First-principles data

rhodium aluminide (RhAl) [Pm3̄m], vacancy-mediated migration of Cr, on Al's site, paired with a vacancy of Al, rich limits set by the pure elements or spontaneous vacancies, ignoring other compounds / optB86b-vdW on r2SCAN geometries (remark: the same calculation in r2SCAN missed its lab check; diffusion in real samples may be far faster) / activation energy of diffusion with equilibrium vacancies, Rh-rich: 2.88 eV / activation energy of diffusion with equilibrium vacancies, Al-rich: 4.61 eV
α-cristobalite SiO₂(101) surface with 4.9 single silanol groups per nm², gain peak (mostly the antisymmetric C-H stretch of CH2 bonded to two C) in the infrared difference spectrum (after less before, reacting groups only, field normal to the surface, 20 cm-1 line width) of the step O-H* + SiMe3(NC4H8) → O-SiMe2(NC4H8)* + CH4, 1.6 nm² cell / r2SCAN+rVV10 (remark: such values missed their lab check in r2SCAN+rVV10; the product may have lower forms) / harmonic frequency: 3108 cm^-1
N-doped Σ11 (113)[11̄0] symmetric tilt grain boundary in fcc Au, one solute atom per 0.71 nm² / DFT (r2SCAN) (remark: this method missed its lab check) / segregation energy at the most stable site, relative to an interstitial site in bulk Au (negative = favorable segregation): -0.36 eV
clean Al(100) + 0.8 F/nm², recoil ejection of AlF from the surface, kick along the outward normal to the group AlF as a whole with ligands that it shared with its neighbours, which has 8 Al-Al and 1 F-Al bonds to the surface and whose Al lies 1.16 Å below the highest atom, 1.27 nm² cell at 0 K, one trajectory after a recoil of 3.124 eV / r2SCAN molecular dynamics / restoring force on AlF at 15.23 fs: 1.25 eV/Å / restoring force on AlF at 30.71 fs: 0.84 eV/Å / restoring force on AlF at 48.32 fs: 0.74 eV/Å / restoring force on AlF at 68.95 fs: 0.86 eV/Å / restoring force on AlF at 90.76 fs: 0.90 eV/Å / restoring force on AlF at 121.82 fs: 0.63 eV/Å
amorphous HfO₂ sandwiched between Ti₃AlC(001) electrodes, O atom (bonded to 1 Ti at 2.04 Å and 2 Hf at 2.04 to 2.08 Å; 2.4 Å from the defect's centre; 2.2 Å into the amorphous HfO2 from the electrode's outer plane) at interstitial H (0.9 Å outside the electrode's outer plane) in a stack / PBEsol ΔSCF on r2SCAN geometries (remark: atoms' shifts narrowly missed their lab check; one small model of the interface; the stack's own moments are left out; the shift's zero is unsure by a few tenths of an eV) / ΔEB(O 1s) relative to the mean EB 3 to 5.5 Å from the metal in amorphous HfO₂ without the defect: -0.34 eV / O 1s core-level shift in the initial-state approximation, referenced to the average over sites 3–5.5 Å from the metal in defect-free a-HfO₂: -0.05 eV / final-state binding-energy shift ΔE_final of O 1s w.r.t. the site average in pristine a-HfO₂ at a distance of 3 to 5.5 Å from the metal: -0.29 eV
amorphous InGaZnO4 (cooled at 3 K/ps), metal with a share of the trapped electrons at an O vacancy holding one H (charge -1; with two electrons trapped on metals) / LAK on r2SCAN geometries (remark: such values missed their lab check, which had only other elements; a learned potential made the glass; some sites may ionize in a larger cell; some sites include a lasting rearrangement of the glass; most sites are probably less stable than at charge +1) / mean absolute ¹¹⁵In NQCC (C_Q) for the 6 sites with 5 O in the first coordination shell: 205 MHz
Ga-Zn-O in the amorphous phase (Ga:Zn at. ratio 5:1), O atom (neighbours Ga at 1.92 Å (which has 5 O), Ga at 1.96 Å (5 O), Zn at 1.96 Å (4 O), Zn at 2.18 Å (4 O); 2.53 Å from the defect) at interstitial H (charge -1; as H on metal; nearest metals Zn at 1.7 Å, Ga at 1.7 Å, Zn at 2.8 Å, Ga at 3.1 Å and Ga at 3.1 Å) / LAK on r2SCAN geometries (remark: such values missed their lab check; a learned potential made the glass; usually not the lowest form at this charge) / ¹⁷O quadrupole coupling C_Q (eQV_zz/h): 2.43 MHz / EFG asymmetry parameter η: 0.33
isolated system of one neutral lutetium atom and one neutral tantalum atom, lowest electronic state found, spin-unrestricted / scalar-relativistic Hartree-Fock (remark: unlike r2SCAN's) / net number of unpaired spins at a separation of 0.45 Å: 2 / net number of unpaired spins at a separation of 0.8 Å: 0.00 / net number of unpaired spins at a separation of 1.4 Å: 2 / net number of unpaired spins at a separation of 1.5 Å: 2 / net number of unpaired spins at a separation of 1.6 Å: 2 / net number of unpaired spins at a separation of 1.8 Å: 6
4H-silicon carbide [P6₃mc], complex of Si-site Ga and a Si-on-C antisite defect, 4H polytype, charge 0, spin 1/2, on the hexagonal site of Si and the quasi-cubic site of C, about Cs symmetry, nucleus: Si with 3 C at 1.87 to 1.88 Å and 1 Si at 2.15 Å, 2.15 Å from the atom with the most spin, mean of 2 alike / PBEsol on HSE06 geometries (remark: a mean over unlike nuclei or directions) / local spin population from Voronoi analysis: 0.023 electrons
surface reaction CCH₂CCHCHCC_ads → CCHCHCC_ads + CH₂C_ads over Ir(100) / rev-vdW-DF2 (remark: the barrier may be too low, as DFT didn't follow the whole path) / length of the breaking C-C bond at the TS: 2.54 Å / rigid-slab imaginary frequency at the first-order saddle point, given as a positive number: 192 cm^-1 / q_ads(TS), net Bader charge: -0.96 e / ZPVE correction to the forward barrier height: -0.12 eV
TiN/o-Hf₀.₅Zr₀.₅O₂/TiN stack in short circuit ((001)-oriented Pca2_1 film, Ti-terminated (111) electrodes), 8 cation planes thick, ordered alloy, rock-salt TiN strained to fit the film, abrupt single-domain model, polarization counted from cubic fluorite, with 1/2 H added for each outermost cation at its top interface, at the bottom electrode / spin-polarized r2SCAN+rVV10 on geometries relaxed without spin (remark: the same calculation in r2SCAN+rVV10 missed its lab check; includes any change in the interface's bonding) / change in electron Schottky barrier height on polarization reversal (P away from minus toward the electrode): 0.60 eV
theta-aluminium oxide [C2/m], complex of Al-site Hf and Al-site Mg, charge +1, spin 1/2, on the Al site with 6 O at a mean 1.93 Å and the Al site with 6 O at a mean 1.93 Å, about C1 symmetry, nucleus: Al with 4 O at 1.73 to 1.83 Å, 1.83 Å from the atom with the most spin / hybrid DFT (HSE06) (remark: HSE06, which gave the structure, may spread the hole too far; the isotropic part lacks core polarization) / smallest-magnitude principal value of the ²⁷Al hyperfine tensor: -19.6 MHz / intermediate-magnitude principal value of the ²⁷Al hyperfine tensor: -23.3 MHz / aluminum-27 A-tensor principal value with the largest magnitude: -23.5 MHz